Simulation summary

At the optB88-vdW level, a Fe_Mo center in 3R-molybdenum ditelluride (x_Fe = 8.33%) shows a computed highest occupied to lowest unoccupied eigenvalue gap of 0.000 eV.
At the DFT (r2SCAN) level, the (101̄0) Ta₂NbC₃ surface (P3̄m1, trigonal) (8.2 Å thin film) (remark: doubtful: it includes the strain energy of another functional's geometry) shows a surface energy per unit area of 3.36 J/m2.